reaction SiCl(NH2)(g) + e⁻ → SiCl⁺(g) + NH2⁻(g) + e⁻ by r²SCAN-D4//ωB97X-D3(BJ) (remark: not checked against measurements) -> reaction threshold energy from thermochemistry at 0 K 11.27 eV
amorphous Al2O3 between TaN(001) electrodes with 4.8 more O per nm², O atom (bonded to 1 Al at 1.75 Å and 1 Ta at 1.86 Å with an angle of 132°; 3.4 Å from the defect's centre; 2.0 Å into the amorphous Al2O3 from the electrode's outer plane) at an O vacancy (2.0 Å into the amorphous Al2O3 from the electrode's outer plane) in a stack by r²SCAN ΔSCF (remark: atoms' shifts narrowly missed their lab check; one small model of the interface; the stack has a lower, rebuilt form; a lower structure may be missing) -> EB(O 1s, with defect) − EB(O 1s, same atom without defect) 0.49 eV
Cu(100) (clean surface), ordered monolayer of the alkyne C6H10 (R-C≡CH → RCC* + ½ H2, R = butyl), Γ = 4.51 molecules nm⁻², 2/cell by optB88-vdW on rev-vdW-DF2 geometries (remark: not checked against measurements; noisy by about 0.05 eV) -> φ (uncoated substrate) 4.83 eV
entrance-channel complex of the gas-phase MoO2F2 + N2H4 → MoO2(NH2NH)F + HF protolysis, multiplicity: singlet by ωB97X-D3(BJ) -> Mo–F distance (bond broken in the reaction) 1.89 Å, Mo–F Mayer BO (bond cleaved in the reaction) 0.74, H–N distance (bond broken in the reaction) 1.02 Å, H–N Mayer BO (bond cleaved in the reaction) 0.95, molybdenum–nitrogen distance for the bond that the reaction forms 2.25 Å, MBO(Mo–N) for the bond formed during the reaction 0.53
gaseous SiCl2(NHMe2), name: dichloro(dimethylamine)silicon by binary-encounter-Bethe (BEB) theory on Hartree-Fock orbitals with an ωB97M-V threshold (remark: not checked against measurements) -> total electron-impact ionization cross section at 10 eV 0.479 Å², total electron-impact ionization cross section at 12 eV 1.10 Å², total electron-impact ionization cross section at 15 eV 3.01 Å², total electron-impact ionization cross section at 20 eV 6.80 Å², total electron-impact ionization cross section at 30 eV 12.2 Å², total electron-impact ionization cross section at 50 eV 16.6 Å²
diamond cubic elemental silicon, Cu_Si defect, ground-state configuration in each charge state by HSE06 hybrid DFT (remark: the spin is unsure) -> ΔE_form at ε_vol = -1.5% (hydrostatic), q = +1, EF at VBM -28 meV, ΔE_form at ε_vol = +1.5% (hydrostatic), q = +1, EF at VBM 22 meV, ΔEf at -2% biaxial strain in the (001) plane, lowest-energy defect orientation, q = +1, EF = E_VBM -372 meV, formation enthalpy change of the defect in charge state +1 with uniaxial loading along [110] to -1% strain, preferred orientation, Fermi energy at the valence-band edge -26 meV, formation enthalpy change of the defect in charge state +1 with uniaxial loading along [110] to +1% strain, preferred orientation, Fermi energy at the valence-band edge -8 meV
a-InGaZnO (In:Ga:Zn = 4:1:1), In atom (bonded to 5 O and 1 H; to 6 O without the defect; 2.01 Å from the defect) at interstitial H (charge -1; as H on metal; nearest metals In at 1.8 Å, In at 2.0 Å, In at 2.9 Å, In at 3.0 Å and Ga at 3.0 Å) by r2SCAN meta-GGA (remark: not checked against measurements; a learned potential made the glass; usually not the lowest form at this charge; without the cell's charged background, about 0.2 eV higher per unit of positive charge; with the core hole its sign may differ) -> initial-state In 1s binding energy relative to the average for indium in the defect-free film 0.09 eV, initial-state In 1s core-level binding energy shift relative to the same atom in the defect-free structure 0.04 eV
near-interface hydrogen interstitial in a-HfO2/ML-MoS2, 0.3 Å into the monolayer MoS2 from interface 1, bonded to 1 O at charge +1, bonded to 1 Hf at charge -1 by TASK (remark: one site in one model; its depth differs with its charge; the same calculation in HSE06 missed its lab check) -> effective correlation energy U for defect charge q = 0 -2.61 eV
Cl-for-Ni substitution at the Σ7 (321)[-111] STGB of CsCl-type NiAl, substitutional at a Ni site 1.6 Å from the GB plane, one solute per 0.92 nm² by r2SCAN meta-GGA (remark: not checked against measurements; the solute relaxes over 1 Å off that site) -> impurity segregation energy with respect to a substitutional lattice site in bulk NiAl (negative if bound) -1.20 eV
the gas-phase reaction Ba(NMe2)2 → BaH(NMe2) + MeN=CH2 by transition-state theory on PBE0-D3(BJ) (remark: not checked against measurements; the saddle lies below the separated products) -> log10 k_uni (s⁻¹) in the high-pressure limit at 200 °C -1.1, log10 k_uni (s⁻¹) in the high-pressure limit at 300 °C 2.5, log10 k_uni (s⁻¹) in the high-pressure limit at 400 °C 4.7
clean TiN(100), surface N atom (bonded to 5 Ti, and to Si of the adsorbate; 0.3 Å above the adsorbate-free surface's top heavy atom) beside the adsorbed product of the step SiMe3Cl → SiMe3* + Cl*, θ = 0.86 nm⁻² by r²SCAN ΔSCF on r²SCAN+rVV10 geometries (remark: its lab check passed, but had no case like this; the product may have lower forms) -> N 1s XPS peak position on a Fermi-referenced binding-energy scale calibrated with one measured line 397.58 eV, ΔBE(N 1s) vs. the substrate peak 0.36 eV, N 1s XPS shift due to initial-state effects, measured from the substrate's own peak 0.06 eV, relaxation contribution to the N 1s chemical shift with respect to the substrate peak 0.30 eV
gas-phase ion-pair formation e⁻ + BEt2Cl → BEtCl⁺ + C2H5⁻ + e⁻ by B2GP-PLYP-D3(BJ)//ωB97X-D3(BJ) (remark: not checked against measurements) -> reaction threshold energy from thermochemistry at 0 K 11.10 eV
B2 PdAl in Pm-3m, r2SCAN structure by PBEsol + Boltzmann transport with a constant relaxation time (remark: the same calculation in r2SCAN missed its lab check on Hall coefficients for a constant mean free path) -> ordinary low-field Hall coefficient RH at 295 K (negative for electrons) 0.443 ×10⁻¹⁰ m³/C
rock-salt-structured MgO with Mg-site Be substitution (4 in 16 f.u.), one quasi-random supercell, film orientation: (001), biaxial strain: +1%, space group: P1, pseudocubic axes: a ≤ b by DFT-LDA (remark: the same calculation in r2SCAN+rVV10 missed its lab check; r2SCAN+rVV10 missed a lab check of how strain shifts anatase's soft mode) -> soft phonon frequency for polarization along a 423 cm^-1, wavenumber of the soft transverse optical phonon polarised along b 385 cm^-1, soft-mode frequency along the c axis 446 cm^-1, relative weight of the soft mode in the phonon part of the permittivity (E ∥ a) 0.08, soft-mode fraction of the ionic dielectric constant along b 0.11, soft-mode fraction of the ionic dielectric tensor component ε_ion,cc 0.07
Hf0.5Zr0.5O2 (polar orthorhombic Pca2₁) doped with La on 6.25% of the cation sublattice and charge-balanced by vacancies on 1.56% of O sites, (111) thin film under -3% epitaxial strain, equal biaxial, one Hf15Zr15La2O63 SQS supercell, single-domain, Cartesian 1 along the longest lattice vector of the polar cell, 3 along +P with fluorite as the zero of polarization by r2SCAN meta-GGA (remark: not checked against measurements) -> elastic constant C44 80 GPa, elastic constant C55 70 GPa, elastic constant C66 105 GPa
reaction MoCp(CO)2(NO)* + O* → MoCp(CO)(NO)* + CO2* on Mo(111) by optB88-vdW//rev-vdW-DF2 (remark: the same calculation in rev-vdW-DF2 missed its lab check; a much lower path may exist; only an estimate, as no saddle converged) -> activation barrier from reactants adsorbed at infinite separation 2.84 eV